First-principles data

r2SCAN ΔSCF on r2SCAN+rVV10 geometries run on clean (0001) surface of ruthenium, surface Ru atom (bonded to 9 Ru, and to 2 C of the adsorbate; level with the adsorbate-free surface's top heavy atom; one of 2 alike) beside intact adsorbed pyridine, coverage 0.99 per nm² (remark: its lab check passed, but had no case like this) finished: core-level Ru 3d5/2 binding energy (from the Fermi level, calibrated to one measured line) = 279.73 eV, core-level Ru 3d5/2 binding-energy shift (relative to the substrate's own line) = -0.27 eV, initial-state part of the Ru 3d5/2 shift (relative to the substrate's own line) = -0.26 eV, final-state (screening) part of the Ru 3d5/2 shift (relative to the substrate's own line) = -0.01 eV